DFT results

C₁₂H₁₆Cl₂AuN₄O₂ (P-1, no. 2)
functional: optPBE-vdW
remark: doubtful: a missing or small moment may come from starting with too little spin, or none
theoretical band gap: 0.0 eV

LaYSbP (R3m, No. 160)
functional: DFT (r2SCAN)
bulk modulus: 69 GPa